Calculated properties

We ran HSE06 on interstitial hydrogen near the Al2O3/Si(001) heterointerface (d = 7.9 Å into Si, interface 2, lower Si (001)/Al2O3, q = +1: bonded to 2 Si, q = -1: bonded to 1 Si) (remark: one site in one model; its depth differs with its charge) and found that its nearest-neighbor distance of the H atom, to Si, charge state +1 is 1.594 Å and its Q(H) from IAO analysis, charge state +1 is -0.13 e.